DFT results

monoclinic (NH4)2InF5 (C2/c)
functional: r2SCAN+rVV10 shifted to the HSE06 gap
photon energy hν at the 1 per micron onset of direct absorption: 7.65 eV
theoretical energy difference ΔE (absorption onset minus band gap): 0.39 eV
photon energy hν at the 10 per micron onset of direct absorption: 8.20 eV
direct optical absorption coefficient α at λ = 589 nm: 0.00 per μm
ideal PCE at 0.5 μm absorber thickness (direct transitions only): 0.0 %

tetragonal yttrium pyrogermanate
functional: r2SCAN shifted to the HSE06 gap
photon energy hν at the 1 per micron onset of direct absorption: 5.87 eV
theoretical energy difference ΔE (absorption onset minus band gap): 0.04 eV
photon energy hν at the 10 per micron onset of direct absorption: 6.72 eV
direct optical absorption coefficient α at λ = 589 nm: 0.00 per μm
ideal PCE at 0.5 μm absorber thickness (direct transitions only): 0.0 %

triclinic C18H30Br2N6O8 (P-1)
functional: r2SCAN+rVV10 shifted to the HSE06 gap
photon energy hν at the 1 per micron onset of direct absorption: 2.95 eV
theoretical energy difference ΔE (absorption onset minus band gap): 0.00 eV
photon energy hν at the 10 per micron onset of direct absorption: 3.02 eV
direct optical absorption coefficient α at λ = 589 nm: 0.00 per μm
ideal PCE at 0.5 μm absorber thickness (direct transitions only): 5.0 %

orthoferrite SmFeO3 (Pnma)
functional: r2SCAN+U shifted to the HSE06 gap
remark: 4f levels left out
photon energy hν at the 1 per micron onset of direct absorption: 3.75 eV
theoretical energy difference ΔE (absorption onset minus band gap): 0.12 eV
photon energy hν at the 10 per micron onset of direct absorption: 3.96 eV
direct optical absorption coefficient α at λ = 589 nm: 0.00 per μm
ideal PCE at 0.5 μm absorber thickness (direct transitions only): 0.5 %